First-principles data

At the r2SCAN+rVV10 level, the reaction NH3(g) + CH3* → NH2* + CH4(g) (exchange with a surface group; the molecule's H atom bonds to the surface group's C atom, and the rest of the molecule stays on the surface) at a surface B atom next to N on otherwise clean GaN(10-10) (a neighbouring N bears H, 1.32 nm² cell) shows a qB(reacting B, TS) of 2.15 e, a qB(reacting C, TS) of -0.41 e, a qB(reacting N, TS) of -1.25 e and a qB(reacting H, TS) of 0.38 e.